1. TiN gate on 1.8 nm HfO2 with a 0.7 nm SiO2 interfacial layer and 3 N in the oxygen plane: LDA threshold voltage 0.0413 V, channel charge density 10.4 10¹²/cm², gate effective work function 4.25 eV, interfacial separation energy 7.79 J/m^2
2. HfN on 2.1 nm HfO2 and 0.5 nm SiO2, oxygen plane with 1 C and 2 N: LDA threshold voltage 0.0381 V, log10 of the gate leakage current density -2.89 A/cm², channel charge density 11.9 10¹²/cm², gate effective work function 4.24 eV, interfacial separation energy 8.89 J/m^2